Simulation summary

With r2SCAN, we obtain for HfNi₂Ru₄Zn (space group Amm2, orthorhombic) (ε_biax = -0.75% in the (001) plane) a DOS within ~0.2 eV of E_F of 0.878 states/eV per atom, a ΔE vs. the undeformed cell of 1.573 meV/atom and a mean in-plane stress σ_∥ (positive = tensile) of -2.471 GPa. Calculations on Ta6V2Pt (space group Immm) with PBEsol yield a DOS within ~0.2 eV of E_F of 0.821 states/eV per atom, a G_Hill of 77.23 GPa, an E_Hill of 207.5 GPa, an isotropic Poisson ratio (VRH) of 0.343, a v_L (polycrystal) of 4.551 km/s and a transverse acoustic velocity v_T in polycrystalline form of 2.224 km/s. Calculations on Ta3VCo2 (space group Fmm2) (+1.5% uniaxial strain along [001], other dimensions held) with optB88-vdW yield a DOS within ~0.2 eV of E_F of 0.945 states/eV per atom. Calculations on A7 P with rev-vdW-DF2 yield a DOS within ~0.2 eV of E_F of 0.145 states/eV per atom. With OFR2, we obtain for rock-salt GaAs (space group Fm-3m) a DOS within ~0.2 eV of E_F of 0.542 states/eV per atom and a mean Fermi velocity ⟨v_F⟩ of 9.163 10⁵ m/s. With PBEsol, we obtain for Sr₂Ag₂NiO₂Se₂ (space group I4/mmm, tetragonal) a DOS within ~0.2 eV of E_F of 0.497 states/eV per atom, a DOS spin polarization near E_F of -55.44 % and a maximum local spin moment of 0.592 μB. With SOGGA, we obtain for Cu₂Pb₂PBi₃ (space group C2, monoclinic) a DOS within ~0.2 eV of E_F of 0.304 states/eV per atom. Calculations on CrAl₄ (space group I4/m, tetragonal) with r2SCAN (remark: doubtful: it relaxed to a cell whose proportions differ from the given one's by over 8%) yield a DOS within ~0.2 eV of E_F of 0.450 states/eV per atom, a DOS spin polarization near E_F of -23.34 % and a maximum local spin moment of 2.653 μB.